Formula, Symmetry, Theory, Mean distance from Sn to its 9 nearest neighbours [Å]
BiSnPd2In, "C2/m, monoclinic", DFT (r2SCAN), 3.050
SnNb2Ca2Ge, "Cmcm, orthorhombic", DFT (r2SCAN), 3.018